DFT results

Within transition-state theory on rev-vdW-DF2//r²SCAN+rVV10, the reaction O-H* + Si2Cl6 → O-SiCl3* + SiHCl3 on a-SiO2 with a surface OH coverage of 4.1 per nm² (lateral cell area 1.45 nm², under 10 Pa of gas) (remark: this method missed its lab check on sticking probabilities; a lower path may exist; one patch of a glass that a learned potential made; the slab has a lower form; with estimated vibrations) is found to have a log10 of the net rate per site in s⁻¹ at 150 °C, ignoring competing reactions of -13.5, a log10 of the net rate per site in s⁻¹ at 250 °C, ignoring competing reactions of -11.3, a log10 of the net rate per site in s⁻¹ at 350 °C, ignoring competing reactions of -9.7 and a log10 of the net rate per site in s⁻¹ at 450 °C, ignoring competing reactions of -8.6.